{"compound": "Sr3V2WO9", "space_group": "#123", "method": "r²SCAN", "mean absorption of a small sphere in water from 700 to 1350 nm [μm² per μm³]": 30.3, "mean absorption of a small sphere in water from 400 to 700 nm [μm² per μm³]": 8.7}